Computed values

LDA run on Cs6AgAu3I2 in I4mm (remark: doubtful: it includes the strain energy of another functional's geometry) finished: formation energy referenced to the P4/mmm phases of Cs3Au2I and Cs3Ag2I = 0.889 meV atom⁻¹